Simulation summary

| Compound | Symmetry | Case | Theory | Remark | Principal ¹³C hyperfine value (smallest in size) [MHz] | Principal ¹³C hyperfine value (middle in size) [MHz] | Principal ¹³C hyperfine value (largest in size) [MHz] | Core-polarization part of the isotropic ¹³C hyperfine coupling [MHz] |
|---|---|---|---|---|---|---|---|---|
| C | #227 | substitutional hafnium atom, charge -1, spin 1/2, about D2d symmetry, nucleus: C with 4 C at 1.54 Å, 5.28 Å from the atom with the most spin, mean of 8 alike | HSE06 | - | 3.57 | 3.71 | 3.88 | 0.05 |
| 4H-SiC | - | carbon-site beryllium, 4H polytype, charge +1, spin 3/2, on the quasi-cubic site of C, about C3v symmetry, nucleus: C with 4 Si at 1.85 to 1.90 Å, 3.09 Å from the atom with the most spin, mean of 3 alike | HSE06 | this charge is never the stable one | 4.62 | 5.16 | 11.7 | -2.28 |